{"compound": "SrMgF4", "space_group": "Cmc21", "method": "r²SCAN", "compression modulus [GPa]": 74}
{"compound": "As₂Te₃", "space_group": "No. 144", "measured": "As2Te3 (C2/m): formation enthalpy = -9 kcal/mol (298 K)", "method": "r2SCAN+rVV10", "E_form [eV per atom]": 0.0}
{"compound": "BaGe₂NbN₅", "space_group": "No. 33", "method": "r²SCAN", "calculated density [g/cc]": 5.34, "E_hull (compound itself excluded from the hull) [meV per atom]": 10, "E_coh [eV per atom]": 5.17}
{"compound": "FeAl₂Sb₃", "space_group": "No. 156", "method": "r²SCAN", "compression modulus [GPa]": 54}